Computed values

zincblende gallium phosphide (No. 216), vanadium substituting for gallium, in its lowest form at each charge
functional: DD-r2SCAN
remark: not checked against measurements
diagonal component of the isotropic elastic dipole tensor, P11 = P22 = P33 (charge state 0, positive for lattice expansion): 1.4 eV

diamond-cubic germanium, Rh_Ge defect, in its lowest form at each charge
functional: DD-r2SCAN
isotropic elastic dipole in charge state +1 with the Fermi level at the VBM (positive for lattice expansion): -1.6 eV

zincblende zinc sulfide (No. 216), Mn_i defect, in the lowest form on its migration path
functional: HSE
remark: not checked against measurements
isotropic elastic dipole in charge state +2 with the Fermi level at the VBM (positive for lattice expansion): 12.0 eV

cobalt (No. 225), Ge_Co defect
functional: RPBE
remark: this method missed its lab check
principal value of the isotropic elastic dipole tensor, P (positive = expansive): 2.6 eV

zinc-blende GaAs (F-43m), Cu on Ga's site next to interstitial Li, in its lowest form at each charge
functional: DD-r2SCAN
isotropic elastic dipole in charge state -1 with the Fermi level at the VBM (positive for lattice expansion): 0.6 eV

zincblende gallium antimonide (No. 216), Co_Ga defect, in its lowest form at each charge
functional: HSE
remark: not checked against measurements
isotropic elastic dipole in charge state -1 with the Fermi level at the VBM (positive for lattice expansion): -1.3 eV

cubic boron arsenide, Bi_B defect, in its lowest form at each charge
functional: DD-r2SCAN
remark: not checked against measurements
isotropic elastic dipole in charge state +2 with the Fermi level at the VBM (positive for lattice expansion): 26.2 eV

ferrite (iron), Nb_Fe defect
functional: RPBE
remark: this method missed its lab check
principal value of the isotropic elastic dipole tensor, P (positive = expansive): 8.9 eV

rock-salt TiC (Fm-3m), Y on Ti's site
functional: GGA-PBEsol
remark: not checked against measurements
principal value of the isotropic elastic dipole tensor, P (positive = expansive): 17.1 eV

ZB indium phosphide, Cl_i defect, in the lowest form on its migration path
functional: HSE
remark: the same calculation in r2SCAN missed its lab check
isotropic elastic dipole in charge state -1 with the Fermi level at the VBM (positive for lattice expansion): 10.5 eV